Computed values

| Crystal | Space group | Case | Functional | Remark | Result |
|---|---|---|---|---|---|
| monoclinic VPt2Ni2 | C2/m, no. 12 | - | vdW-DF3-opt1 | - | average DOS within approximately ±0.2 eV of the Fermi level 1.328 states/eV per atom |
| rhombohedral Cd3Zn2Se2Te3 | R3m, no. 160 | - | DFT-LDA | - | E_f -0.42 eV atom⁻¹ |
| triclinic ZnCdGe2P3As | P1, no. 1 | - | DFT (PBEsol) | - | reciprocal of the direction-averaged inverse hole effective mass 0.161 m_e |
| Ba4AsSe2F | P2/m | - | GLLB-SC | - | reciprocal of the direction-averaged inverse hole effective mass 0.547 m_e |
| Fe3CoB2 | Fmm2 | - | HSE06 hybrid DFT | - | theoretical electronic band gap 0.00 eV |
| tetragonal AgCuAsO4 | I-4, no. 82 | - | HSE06 hybrid DFT | doubtful: it relaxed to a cell whose proportions differ from the given one's by over 8% | maximum spin magnetic moment on a single atom 0.789 μB |
| tetragonal Pt4Pd6LiCu | I4/mmm, no. 139 | - | DFT-LDA | - | theoretical electronic band gap 0.00 eV |
| orthorhombic SrAuZn2Si | Fmm2, no. 42 | - | HSE12+SOC | - | theoretical electronic band gap 0.00 eV |
| AlGa4N3O3 | Pmm2 | - | DFT (PBEsol) | - | total (electronic + ionic) dielectric constant 9.4 |
| c-zirconium(IV) nitride | I-43d, no. 220 | +0.5% (110) biaxial strain | r2SCAN meta-GGA | without LO-TO splitting | highest Γ-point phonon frequency 674 1/cm |
| hexagonal CdSnSSe | P-6m2, no. 187 | - | DFT (PBEsol) | - | E_f -0.44 eV atom⁻¹ |
| orthorhombic Cs2AuCl | Cmcm, no. 63 | - | r2SCAN+rVV10 | - | E_f -1.30 eV atom⁻¹ |